- YLa$_{3}$As$_{4}$ (Cmmm): hybrid DFT (HSE06) theoretical E$_{g}$ 0.00 eV
- AgSiF5 (C2/c): hybrid DFT (HSE06) theoretical E$_{g}$ 5.29 eV
- ScAlN2 (Pmc21): GW (G0W0 from r²SCAN) theoretical E$_{g}$ 4.50 eV
- Sr2CrO3Br (P4/nmm): hybrid DFT (HSE06) theoretical E$_{g}$ 3.74 eV
- perrierite-type Ti$_{5}$Sr$_{4}$Si$_{4}$O$_{22}$ (C2/m): hybrid DFT (HSE06) theoretical E$_{g}$ 3.58 eV
- NbSr$_{2}$KO$_{5}$ (Immm): hybrid DFT (HSE06) theoretical E$_{g}$ 4.31 eV
- Co$_{6}$Zr$_{2}$B (Fm$\bar{3}$m): DFT (r2SCAN) theoretical E$_{g}$ 0.00 eV
- DyLa$_{2}$Cs$_{3}$S$_{6}$ (C2/m): hybrid DFT (HSE06) (remark: 4f levels left out) theoretical E$_{g}$ 3.22 eV
- Zr$_{5}$P$_{2}$Se$_{4}$ (R$\bar{3}$m): r²SCAN+rVV10 theoretical E$_{g}$ 0.00 eV
- La$_{7}$C$_{3}$I$_{10}$ (P$\bar{1}$): hybrid DFT (HSE06) theoretical E$_{g}$ 0.00 eV
- Zn$_{5}$Sr$_{2}$Ge (Cmcm): DFT (r2SCAN) theoretical E$_{g}$ 0.00 eV
- NiSc2N2 (I4/mmm): hybrid DFT (HSE06) theoretical E$_{g}$ 0.00 eV